Simulation summary

Within r2SCAN+rVV10, a loss peak (mostly the antisymmetric deformation of CH3 bonded to N; the lower in wavenumber of 2 such) in the infrared difference spectrum (after less before, reacting groups only, field normal to the surface, 20 cm-1 line width) of the step O-H* + O-Hf(C5H5)(NMe2)2* → (O)2Hf(C5H5)(NMe2)* + HNMe2 (earlier: HfCp(NMe2)3 binds at O-H and loses NMe2 as HNMe2) on amorphous SiO2 surface carrying 4.1 × 10¹⁴ OH/cm² (cell area 1.5 nm²) (remark: not checked against measurements; one small patch, and a learned potential made the glass; the product may have lower forms) is found to have an infrared (IR) absorption intensity lost per simulation cell, as for one line of the same height of 5.1 km/mol.